Ge2TeSSe2 (P2_1)
functional: rev-vdW-DF2
remark: doubtful: the cell and its end members may not have kept one structure
formation energy referenced to the P21/c phases of GeSSe and GeTeSe: 11.31 meV atom⁻¹